DFT results

At the DFT-LDA level, C49 Ge2Hf shows a DOS within ~0.2 eV of EF of 0.281 states/eV per atom.